Calculated properties

crystal; system; method; remark; core-level Ru 3d5/2 binding energy (from the Fermi level, calibrated to one measured line) [eV]; core-level Ru 3d5/2 binding-energy shift (relative to the substrate's own line) [eV]
bare Ru(0001); "surface Ru atom (bonded to 9 Ru, and to W of the adsorbate; 0.1 Å above the adsorbate-free surface's top heavy atom) beside reacted WCl6 (split into Cl4W (on Ru) and 2 × Cl (on Ru)), coverage 0.99 per nm²"; RPBE ΔSCF on r2SCAN+rVV10 geometries; "its lab check passed, but had no case like this; other products may be lower"; 279.90; -0.10